formula & symmetry & method & average volume per atom [Å³ per atom] \\
\hline
LuSc3C3 & Cc & PET-OMat-S (machine-learned potential) & 14.2 \\